DFT results

- α-cristobalite SiO2(101) with 4.9 single silanols per nm², band of the Si-O stretch of O bonded to Hf and Si (mixed with the Hf-O stretch of O bonded to Hf and Si; one mode per cell) at the reacting site after the step O-H* + HfI4 → O-HfI3* + HI, 1.6 nm² cell: GGA-PBEsol (remark: such values missed their lab check in r2SCAN+rVV10; the product may have lower forms) harmonic normal-mode frequency 997 cm^-1
- β-Si3N4(0001) with 6.0 NH2/nm² and 6.0 NH/nm², band of the twist of NH2 bonded to Ru and Si (mixed with the rock of CH3 bonded to C; 2 modes per cell) at the reacting site after the step Ru(dmbd)(CO)3 → Ru(dmbd)(CO)2* + CO (dmbd = 2,3-dimethylbutadiene), supercell cross-section 1.5 nm²: GGA-PBEsol (remark: such values missed their lab check in r2SCAN+rVV10; the product may have lower forms) intensity-weighted band center in the harmonic approximation 986 cm^-1